Simulation summary

Crystal, Space group, Functional, Mean Bader charge (Mg) [e], Mean Bader charge (Zn) [e]
rhombohedral Zn3Mg, R-3m, r2SCAN, 1.57, -0.52